First-principles data

At the HSE06 level, B(i)^{0} in Rh8Al (I4/mmm, No. 139) (supercell of 27 atoms, under rhodium-rich conditions) (remark: doubtful: it includes the strain energy of another functional's geometry) shows a formation energy of -0.8 eV.